{"compound": "YCuMoWO8", "space_group": "P1", "method": "PET-OMat-S (machine-learned potential)", "bulk modulus K [GPa]": 85}
{"compound": "ScIn2AlN4", "space_group": "Amm2", "system": "Zr substituting for Sc, 1 in 4", "method": "DFT (PBEsol)", "substitution energy E_sub [eV]": 0.70}
{"compound": "PtPd6Cu", "space_group": "P4/mmm", "system": "Ag substituting for Cu, 1 in 4", "method": "v2-sregTM", "electronic density of states near the Fermi level (within about 0.4 eV) [states/eV per atom]": 1.466}
{"compound": "Ge3AsP2", "space_group": "C2/m", "system": "sheet, 2 layers", "method": "DFT-LDA", "valence band maximum below the vacuum level [eV]": 5.27}